DFT results

- Pt<sub>2</sub>B [P6<sub>3</sub>/mmc]: r2SCAN, intrinsic part, bands filled at 300 K spin Hall conductivity in r2SCAN with the spin along its own flow 775 ħ/e S/cm, spin Hall conductivity in r2SCAN 1041 ħ/e S/cm
- Ca<sub>3</sub>YPd<sub>4</sub> [Pm]: r2SCAN, intrinsic part, bands filled at 300 K (remark: two meshes differ by 26) spin Hall conductivity in r2SCAN with the spin along its own flow 44 ħ/e S/cm
- LaHg<sub>2</sub> [P6/mmm]: r2SCAN, intrinsic part, bands filled at 300 K spin Hall conductivity in r2SCAN with the spin along its own flow 184 ħ/e S/cm, spin Hall conductivity in r2SCAN 162 ħ/e S/cm
- Pt<sub>13</sub>Ag<sub>3</sub> [P-6m2]: r2SCAN, intrinsic part, bands filled at 300 K spin Hall conductivity in r2SCAN with the spin along its own flow 168 ħ/e S/cm, spin Hall conductivity in r2SCAN 1875 ħ/e S/cm
- Li<sub>4</sub>ThPt<sub>2</sub> [P4<sub>2</sub>/mnm]: r2SCAN, intrinsic part, bands filled at 300 K spin Hall conductivity in r2SCAN with the spin along its own flow 173 ħ/e S/cm, spin Hall conductivity in r2SCAN 679 ħ/e S/cm
- MgSb<sub>2</sub> [C2/m]: r2SCAN, intrinsic part, bands filled at 300 K spin Hall conductivity in r2SCAN with the spin along its own flow 155 ħ/e S/cm, spin Hall conductivity in r2SCAN 117 ħ/e S/cm
- Bi<sub>4</sub>As<sub>3</sub>S [Pm]: r2SCAN, intrinsic part, bands filled at 300 K spin Hall conductivity in r2SCAN with the spin along its own flow 312 ħ/e S/cm, spin Hall conductivity in r2SCAN 262 ħ/e S/cm
- TlRhTe<sub>2</sub> [R-3m]: r2SCAN, intrinsic part, bands filled at 300 K spin Hall conductivity in r2SCAN with the spin along its own flow 43 ħ/e S/cm, spin Hall conductivity in r2SCAN 134 ħ/e S/cm